Simulation summary

monoclinic CsHSe in #11, (010) surface, 11.1 Å slab by DFT-LDA -> electron affinity 2.00 eV
KCaBrI2 in P21/m, (010) surface, 9.1 Å film by GGA-PBEsol -> electron affinity 2.25 eV
tetragonal Al<sub>2</sub>BP<sub>2</sub>As in #119, (100) surface, 7.3 Å slab by r2SCAN meta-GGA -> electron affinity 4.74 eV
monoclinic Mo<sub>2</sub>SSe<sub>2</sub>Te in #12, sheet, 1L by r2SCAN meta-GGA (remark: doubtful) -> electron affinity 3.47 eV
YInI6 in C2, sheet, 2 layers by HISS -> electron affinity 4.44 eV
orthorhombic BeZnS<sub>2</sub> in #26, (010) surface, 18.8 Å slab by r2SCAN+D3(BJ) -> electron affinity 2.63 eV
trigonal MgAuP in #156, (11-20) surface, 10.3 Å slab by r2SCAN meta-GGA -> electron affinity 4.59 eV
trigonal In<sub>2</sub>S in #157, (10-10) surface, 5.7 Å slab by HSE06 hybrid DFT -> electron affinity 3.34 eV
tetragonal perovskite CsSrCl<sub>3</sub>, (100) surface, 11.6 Å slab by BLYP -> electron affinity 1.43 eV
InAl<sub>2</sub>P<sub>2</sub>As, (100) film, approximately 8 Å thick, indexed in the ordered unit cell, with N on the outermost As sites by r2SCAN meta-GGA -> electron affinity 4.63 eV
rhombohedral InSbSnS in #160, (11-20) surface, 7.1 Å slab by GGA-PBEsol -> electron affinity 4.04 eV
orthorhombic BeCdSe<sub>2</sub> in #33, (100) surface, 16.8 Å slab by DFT-LDA -> electron affinity 4.25 eV
HfZrS<sub>2</sub>Te<sub>2</sub>, neutral vacant Te site in a sheet, simulation box of 36 atoms by HSE06 hybrid DFT (remark: doubtful) -> electron affinity 4.82 eV
Sr2YSbO6 in R-3, (11-20) surface, 11.7 Å film by HLE16 -> electron affinity 4.07 eV
Cs2TeCl4Br2 in I4/mmm, (100) surface, 11.3 Å film by HSEsol -> electron affinity 3.59 eV
rhombohedral KLuO<sub>2</sub> in #166, (11-20) surface, 5.0 Å slab by r2SCAN+D3(BJ)-ATM -> electron affinity 1.48 eV